Task: estimate the r²SCAN+rVV10 result for the (210) facet of FeTe2 (iron ditelluride) (Pa-3, no. 205).
Answer: E_vac − E_F 5.02 eV

Q: What does GGA-PBEsol give for a (20-21)-oriented ZrNb2N2 surface (P6_3/mmc, no. 194)?
A: The E_vac − E_F is 3.66 eV.

Task: estimate the r²SCAN result for a (103)-oriented YCoRu surface (Imma, no. 74).
Answer: E_vac − E_F 3.49 eV

Task: estimate the r²SCAN result for the (201) surface of NiGa (P213) (no spin).
Answer: E_vac − E_F 4.69 eV

Q: What does r²SCAN give for a (0001)-oriented RbPaN2 surface (R-3m, no. 166)?
A: The E_vac − E_F is 1.39 eV.

Q: What does r²SCAN+rVV10 give for a (110)-oriented Na2HgSn surface (Cmcm, no. 63)?
A: The E_vac − E_F is 3.16 eV.

Task: estimate the r²SCAN result for the (112) surface of TcNi2B2 (C2/m) (no spin).
Answer: E_vac − E_F 5.23 eV

Task: estimate the r²SCAN result for the (2-1-16) surface of MnCr2VTe6 (R-3).
Answer: E_vac − E_F 5.09 eV

Q: What does r²SCAN give for a (100)-oriented Mn4Ni2Cu2N surface (I4/mmm, no. 139)?
A: The E_vac − E_F is 4.24 eV.

Q: What does r²SCAN+rVV10 give for a (116)-oriented CdSn2As2 surface (I4_1/amd, no. 141)?
A: The E_vac − E_F is 4.84 eV.

Q: What does r²SCAN give for a (331)-oriented Rh2As surface (Fm-3m, no. 225)?
A: The E_vac − E_F is 4.68 eV.

Q: What does r²SCAN give for a (11-24)-oriented FePtGa surface (P6_3/mmc, no. 194)?
A: The E_vac − E_F is 4.63 eV.